First-principles data

crystal, symmetry, theory, remark, mixing enthalpy with respect to Cm AlGa3O6 and Cm Lu3AlO6 [meV/atom]
Ga2AlLuO6, Cm, GGA-PBE, doubtful: it includes the strain energy of another functional's geometry, 50.21